C13H13F3N2O4S (P-1) was studied in r2SCAN+rVV10 shifted to the HSE06 gap, where its static refractive index n(0) equals 1.71, its high-frequency relative permittivity equals 2.93, its refractive index at a wavelength of 589 nm equals 1.76, its Δn(λ → ∞) equals 0.265, its birefringence at a wavelength of 589 nm equals 0.317 and its Abbe's number equals 18.
AcVO$_4$ (#141) was studied in DFT (r2SCAN), where its occupation n_6d per Ac atom equals 1.0, its centroid of the occupied Ac 6d PDOS (E$_{VBM}$ = 0) equals -2.25 eV, its occupation n_5f per Ac atom equals 0.4, its centroid of the occupied Ac 5f PDOS (E$_{VBM}$ = 0) equals -1.61 eV, its occupation n_3d per V atom equals 3.0 and its centroid of the occupied V 3d PDOS (E$_{VBM}$ = 0) equals -2.72 eV.
BaPt$_6$Sb$_4$ (#121) was studied in DFT (r2SCAN), where its CIELAB lightness equals 77, its CIELAB a* equals 1, its CIELAB b* (+ yellow, − blue) equals 3 and its CIELAB chroma C* equals 3.
Within hybrid DFT (HSE06), Cs$_2$Pd$_3$(P$_2$O$_7$)$_2$ (#36) is found to have a theoretical min. direct gap of 3.60 eV and a theoretical band gap in the presence of spin-orbit coupling of 3.55 eV.
C$_{13}$H$_{10}$N$_4$S (#15) was studied in r2SCAN+rVV10, where its conduction-band density-of-states effective mass equals 3.3 m_e, its 300 K effective density of conduction-band states N$_C$ equals 1.5e+20 cm^-3, its splitting between the lowest and second-lowest conduction bands equals 0.22 eV, its hole mass equals 7.1 m_e, its m$_{dh}$* equals 9.1 m_e and its 300 K effective density of valence-band states N$_V$ equals 6.9e+20 cm^-3.
Mn$_4$Ge$_2$CN (#164) was studied in DFT (r2SCAN), where its ω$_p$ equals 2.82 eV, its √⟨v_F²⟩ equals 3.09 ×10⁵ m/s, its product of electrical resistivity ρ and carrier mean free path λ equals 21.3 ×10⁻¹⁶ Ω m², its lowest free-carrier plasma energy equals 2.40 eV, its highest plasma frequency ω$_p$ in any direction equals 3.00 eV and its ρ$_{0λ}$ along the best axis equals 19.6 ×10⁻¹⁶ Ω m².
Within DFT (r2SCAN), Li$_7$Cu$_2$N$_3$ (#166) is found to have an average atomic basin volume of lithium from Bader analysis of 3.3 Å3, an average atomic basin volume of copper from Bader analysis of 21.7 Å3 and an average atomic basin volume of nitrogen from Bader analysis of 20.6 Å3.
Ta2NbSe4S2 (P3m1) was studied in r2SCAN+rVV10, where its electric field gradient (EFG) V$_{zz}$ at niobium nuclei equals -7.10 ×10²¹ V/m², its η$_Q$(Nb) equals 0.00, its size of the Nb NMR quadrupolar coupling C$_Q$ equals 54.9 MHz and its highest Nb NQR frequency equals 9.16 MHz.